First-principles data

WMoN₂ [Imm2]; DFT (PBE); lattice constant a 2.871 Å; lattice constant b 5.750 Å; lattice constant c 4.973 Å; density 12.45 g/cm³; mean distance to the nearest neighbour 2.171 Å; shortest distance between two atoms 2.171 Å
In₃P₂As [Imm2]; DFT (r2SCAN); lattice constant a 4.225 Å; lattice constant b 12.67 Å; lattice constant c 5.970 Å
Ag₂S [Cmcm]; DFT (r2SCAN); lattice constant a 4.744 Å; lattice constant b 6.989 Å; lattice constant c 7.397 Å; density 6.712 g/cm³; mean distance to the nearest neighbour 2.443 Å; shortest distance between two atoms 2.414 Å; vs measured: Ag2S (P21/c): density 7.32 g/cm³ (293 K)
CoNiSi4 [P4/mmm], Fe substituting for Co, 1 in 4; DFT (PBEsol); lattice constant a 3.775 Å; lattice constant c 5.335 Å; mean distance from the doped site to its 8 nearest neighbours 2.290 Å; change in volume per atom 0.202 %
hcp Rh; DFT (PBEsol); lattice constant a 2.691 Å; lattice constant c 4.333 Å; density 12.58 g/cm³; mean distance to the nearest neighbour 2.666 Å; shortest distance between two atoms 2.666 Å; vs measured: Rh (Fm-3m): density 12.41 g/cm³ (at STP)
ZrV2N3 [P-3m1]; DFT (r2SCAN); lattice constant a 3.042 Å; lattice constant c 7.314 Å; density 6.661 g/cm³; mean distance to the nearest neighbour 2.116 Å; shortest distance between two atoms 2.092 Å
Be4NiSi [F-43m]; DFT (PBEsol); lattice constant a 5.930 Å
wurtzite CdTe, Bi substitutional on Te, 25% Bi doping, -3% biaxial strain in the (0001) plane; DFT (PBE); lattice constant a 4.535 Å; lattice constant c 8.064 Å; mean distance from the doped site to its 4 nearest neighbours 2.960 Å; change in volume per atom 2.881 %
Cu2SSe [P3m1]; DFT (PBE); lattice constant a 3.886 Å; lattice constant c 17.12 Å
fluorite-type PtGa2 [Fm-3m]; DFT (r2SCAN); lattice constant a 5.934 Å; vs measured: a = 5.91 Å (C1 (fluorite or antifluorite type))
TiMn₂ [P6₃/mmc], Hf substitutional on Ti, 25% Hf-doped; DFT (PBEsol); lattice constant a 4.713 Å; lattice constant c 7.795 Å; mean distance from the doped site to its 16 nearest neighbours 2.818 Å; change in volume per atom 2.719 %
TaNb [Cmme]; DFT (PBE); lattice constant a 3.313 Å; lattice constant b 4.687 Å; lattice constant c 9.376 Å; density 12.49 g/cm³; mean distance to the nearest neighbour 2.868 Å; shortest distance between two atoms 2.865 Å